compound  symmetry  functional  magnetization M [Bohr magnetons per atom]
gold oxide AuO2  P42/mnm, tetragonal  r2SCAN meta-GGA  0.00
Ge2AsSeCl3  Pm, monoclinic  r2SCAN meta-GGA  0.00
potassium beryllium titanium oxide K2BeTiO4  P21, monoclinic  r2SCAN meta-GGA  0.00
SrCo2Al9 intermetallic  P6/mmm, hexagonal  r2SCAN meta-GGA  0.00
palladium zirconium chloride PdZrCl8  P2, monoclinic  HSE06+D3  0.00
bismuth scandium oxide BiScO3  C2/c, monoclinic  HSE06 hybrid DFT  0.00
rubidium cadmium fluoride Rb2CdF4  I4/mmm, tetragonal  r2SCAN+rVV10  0.00
Y3Zn6Ga5 intermetallic  Immm, orthorhombic  r2SCAN meta-GGA  0.00